{"compound": "rutile germanium(IV) oxide", "method": "DFT-HSE06", "minimum vertical separation between the two lowest conduction bands near the CBM (HSE06, up to 5 eV) [eV]": 4.18}
{"compound": "Ni3Sn4(001) on a tetragonal zirconia(100) substrate", "method": "r²SCAN+rVV10", "remark": "this method failed a lab check: work of separation", "work of separation [J/m^2]": 0.868}
{"compound": "Fm-3m Au(110) on P-4m2 AlGaAs2(100) [zincblende (110)]", "method": "r²SCAN+rVV10", "d_min (film–substrate) [Å]": 2.48, "interface dipole [eV]": 0.309}
{"compound": "sodium magnesium fluoride (010) deposited on bismuth dioxide (100)", "method": "r²SCAN+rVV10 with HSE06 band edges", "valence band discontinuity ΔEv (positive if higher in the film) [eV]": -2.65, "conduction band discontinuity ΔEc (positive if higher in the film) [eV]": 4.65}